Calculated properties

When Zn5Cd2S7 (R3m) is calculated with DFT (PBEsol), the cell volume per atom is 20.7 Å³ per atom.

We ran r2SCAN+SOC on Zn4ScZr (P6_3mc) and found that its cell volume per atom is 16.5 Å³ per atom.